Simulation summary

Within MACE-MPA-0 (machine-learned potential), wurtzite HgTe (space group P63mc) (started as Cmc21) is found to have a bulk elastic modulus of 35 GPa. As measured, HgTe (zincblende, F-43m) has a bulk modulus of 42.3 GPa.